Simulation summary

PBEsol predicts that tetragonal Al5CuMn4 (P4/mmm) has a lattice constant a of 2.754 Å, a lattice parameter c of 16.79 Å, a ρ of 5.452 g/cm3 and an average nearest-neighbour interatomic distance of 2.563 Å.